DFT results

Formula & Case & Method & Remark & Result \\
\hline
gas-phase dissociation MoO2Cl(OiPr)⁺ → MoO2(OiPr) + Cl⁺ & - & ωB97M-V//ωB97X-D3(BJ) & not checked against measurements; the ion is at best metastable & dissociation energy at 0 K 6.98 eV \\
AlMeCl2 adsorbed on β-Si3N4(0001) with 6.0 NH2 and 6.0 NH per nm² & molecularly adsorbed at 0.67 per nm² & r2SCAN+rVV10 & - & deformation energy of the surface 0.55 eV; deformation energy of the adsorbate 0.54 eV; interaction energy of the deformed adsorbate and surface -3.17 eV; nonlocal dispersion term of the adsorption energy -0.32 eV \\
a Si dangling bond (backed by two Ge and one Si) near the interface of HfO2/SiO2 on Si0.75Ge0.25(001) strained to Si & 0.6 Å into the Si0.75Ge0.25 from interface 4, the lower (001) face of Si0.75Ge0.25 against SiO2, total charge 0, reaction: Si-H + NH3 → Si-NH2 + H2 & RPBE & one path at one site in one model; the bonds that change differ from those named; an end point may not be fully relaxed; more than one step, with one saddle converged; not checked against measurements & forward barrier 0.85 eV \\
an isolated pair of neutral O and In atoms & lowest electronic state found, spin-unrestricted & scalar-relativistic r2SCAN & - & expectation value of S² (1.1 Å apart) 0.75; expectation value of S² (1.2 Å apart) 0.75; expectation value of S² (1.3 Å apart) 0.76; expectation value of S² (1.4 Å apart) 0.76; expectation value of S² (1.5 Å apart) 0.76; expectation value of S² (1.6 Å apart) 0.76 \\